At the HSE06 hybrid DFT level, Pd(Ca) in K2NiF4-type C2S (1 in 10) shows a calculated max. energy gap near EF of 3.009 eV, a calculated HOMO-LUMO gap of 2.646 eV, a net spin magnetization integrated over the cell of 2 Bohr magnetons and a maximum local spin moment of 1.380 Bohr magnetons.

According to HSEsol, a sheet of HfTiSe4 has an ionization energy of 5.79 eV.